Calculated properties

crystal, symmetry, system, method, κ_L along a in a single 100 nm grain [W m-1 K-1], lattice thermal conductivity along the b axis within a single 100 nm grain [W m-1 K-1], "single-grain lattice thermal conductivity κ_l (c axis, 100 nm grain) [W m-1 K-1]"
CoGaMgO4, No. 91, at a temperature of 300 K, r2SCAN+U, 18, 18, 20